Computed values

- tetragonal Ge2 Ir3 Mn2 in I4/mmm: r2SCAN largest site-resolved magnetic moment 3.63 μ_B, J_s 0.00 T, magnitude of the spin polarization at the Fermi level 0.00 %, E(lowest non-FM order) − E(FM) -107 meV per magnetic atom
- orthorhombic As4 Mg1 Mn2 Rb2 Zn1 in C222: r2SCAN largest site-resolved magnetic moment 3.95 μ_B, J_s 0.36 T, magnitude of the spin polarization at the Fermi level 100 %, E(lowest non-FM order) − E(FM) 31 meV per magnetic atom
- tetragonal Co8 Rh1 in I4/mmm: r2SCAN largest site-resolved magnetic moment 2.01 μ_B, J_s 1.83 T, magnitude of the spin polarization at the Fermi level 61 %, E(lowest non-FM order) − E(FM) 278 meV per magnetic atom
- BiCmV6O18 in P1: r2SCAN (remark: the magnetic order is undecided) largest site-resolved magnetic moment 6.46 μ_B, J_s 0.20 T, E(lowest non-FM order) − E(FM) 0.0 meV per magnetic atom
- tetragonal Al2 Fe1 Li3 O6 in I-42d: r2SCAN+U largest site-resolved magnetic moment 3.79 μ_B, J_s 0.00 T, E(lowest non-FM order) − E(FM) -2 meV per magnetic atom
- monoclinic Al18 Ga4 Mg2 Na2 Ni1 O41 Ti2 in C2/m: r2SCAN largest site-resolved magnetic moment 1.62 μ_B, J_s 0.00 T, E(lowest non-FM order) − E(FM) -9 meV per magnetic atom
- cubic Mn1 Pd7 in Fm-3m: r2SCAN largest site-resolved magnetic moment 4.27 μ_B, J_s 0.63 T, magnitude of the spin polarization at the Fermi level 56 %, E(lowest non-FM order) − E(FM) 24 meV per magnetic atom
- RbLi2Mn3SbAs2 in P4/nmm: r2SCAN largest site-resolved magnetic moment 4.17 μ_B, J_s 0.00 T, E(lowest non-FM order) − E(FM) -348 meV per magnetic atom
- trigonal Ba2 Ir1 Ni1 O6 in P3m1: r2SCAN+U largest site-resolved magnetic moment 1.76 μ_B, J_s 0.06 T, magnitude of the spin polarization at the Fermi level 48 %, E(lowest non-FM order) − E(FM) -13 meV per magnetic atom
- monoclinic Cs1 O6 Ti3 in C2/m: PBEsol (remark: the magnetic order is undecided) largest site-resolved magnetic moment 0.24 μ_B, J_s 0.08 T, magnitude of the spin polarization at the Fermi level 92 %, E(lowest non-FM order) − E(FM) 0.0 meV per magnetic atom
- rhombohedral Co1 Mg6 O7 in R-3: HSE06 (remark: the magnetic order is undecided) largest site-resolved magnetic moment 2.62 μ_B, J_s 0.27 T, E(lowest non-FM order) − E(FM) 0.0 meV per magnetic atom
- FeIrSi in Pnma: r2SCAN largest site-resolved magnetic moment 3.03 μ_B, J_s 0.86 T, magnitude of the spin polarization at the Fermi level 24 %, E(lowest non-FM order) − E(FM) 48 meV per magnetic atom
- orthorhombic Mg12 Ni23 O36 V1 in Amm2: r2SCAN+U (remark: the magnetic order is undecided) largest site-resolved magnetic moment 2.22 μ_B, J_s 0.02 T, E(lowest non-FM order) − E(FM) -70 meV per magnetic atom
- triclinic Fe7 Mo12 O48 Tl1 in P1: r2SCAN+U (remark: the magnetic order is undecided) largest site-resolved magnetic moment 4.04 μ_B, J_s 0.05 T, E(lowest non-FM order) − E(FM) -5 meV per magnetic atom
- orthorhombic Ir2 K6 O9 in Pmmn: r2SCANh largest site-resolved magnetic moment 0.67 μ_B, J_s 0.00 T, E(lowest non-FM order) − E(FM) -3 meV per magnetic atom
- Fe9GaGe2 in P4/mmm: r2SCAN largest site-resolved magnetic moment 2.69 μ_B, J_s 1.81 T, magnitude of the spin polarization at the Fermi level 19 %, E(lowest non-FM order) − E(FM) 83 meV per magnetic atom
- monoclinic K1 Mn1 S2 in C2/m: r2SCAN largest site-resolved magnetic moment 4.02 μ_B, J_s 0.00 T, E(lowest non-FM order) − E(FM) -209 meV per magnetic atom
- tetragonal Ga1 O6 Pd2 in P42/mnm: r2SCAN largest site-resolved magnetic moment 0.15 μ_B, J_s 0.12 T, magnitude of the spin polarization at the Fermi level 84 %, E(lowest non-FM order) − E(FM) 13 meV per magnetic atom
- monoclinic Fe3 Pd8 in C2/m: r2SCAN largest site-resolved magnetic moment 3.53 μ_B, J_s 0.90 T, magnitude of the spin polarization at the Fermi level 50 %, E(lowest non-FM order) − E(FM) 39 meV per magnetic atom
- orthorhombic C4 Cr1 Ti3 in Cmmm: r2SCAN (remark: the magnetic order is undecided) largest site-resolved magnetic moment 1.72 μ_B, J_s 0.26 T, magnitude of the spin polarization at the Fermi level 44 %, E(lowest non-FM order) − E(FM) 5 meV per magnetic atom
- rhombohedral B6 Ba1 Co6 Fe6 in R-3m: r2SCAN largest site-resolved magnetic moment 2.63 μ_B, J_s 1.09 T, magnitude of the spin polarization at the Fermi level 30 %, E(lowest non-FM order) − E(FM) 27 meV per magnetic atom
- tetragonal Cd1 Fe1 Pt4 in P4/mmm: r2SCAN (remark: the magnetic order is undecided) largest site-resolved magnetic moment 3.41 μ_B, J_s 0.52 T, magnitude of the spin polarization at the Fermi level 31 %, E(lowest non-FM order) − E(FM) 0.0 meV per magnetic atom
- Mn2B in Cmcm: r2SCAN largest site-resolved magnetic moment 3.09 μ_B, J_s 0.00 T, magnitude of the spin polarization at the Fermi level 0.00 %, E(lowest non-FM order) − E(FM) -193 meV per magnetic atom
- NaLa2Lu3 in P-6m2: r2SCAN (remark: the magnetic order is undecided) largest site-resolved magnetic moment 0.28 μ_B, J_s 0.04 T, magnitude of the spin polarization at the Fermi level 11 %, E(lowest non-FM order) − E(FM) 0.4 meV per magnetic atom